crystal, symmetry, case, functional, result
tetragonal Fe2 Ga5 In1 Y8, #139, in the Sc₈Fe₂InGa₅ lattice, r²SCAN+rVV10, calculated bandgap energy 0.00 eV
monoclinic Fe3 Mn3 Ni1 Pd1, #12, -, DFT-PBEsol, total magnetic moment per atom 2.05 μ_B/atom